Simulation summary

AlN, carbon incorporated on the aluminum sublattice (C_{Al})
functional: G₀W₀@r²SCAN + r²SCAN relaxation energies
remark: the host's gap may be too narrow; not converged with the cell's size; not checked against measurements
(0/-1) charge transition level above the VBM: 4.38 eV